{"formula": "Eu2Y2Se5", "sg": "C2/m, #12", "xc": "r²SCAN", "cell volume per atom [Å³/atom]": 29.7}
{"formula": "BaTi5Al3", "sg": "P21/m, #11", "xc": "r²SCAN", "cell volume per atom [Å³/atom]": 21.7}